Simulation summary

[ωB97X-D3(BJ)] gaseous InF⁻, doublet, anion of: indium monofluoride: In-F distance = 2.072 Å
[ωB97X-D3(BJ)] InF2···SiCl3F product complex formed by gas-phase abstraction from InF3 by SiCl3, spin-1/2 state: In-F distance (bond that the reaction breaks) = 2.63 Å, In-F Mayer bond order (bond that the reaction breaks) = 0.08, Si-F distance (bond that the reaction forms) = 1.61 Å, Si-F Mayer bond order (bond that the reaction forms) = 1.02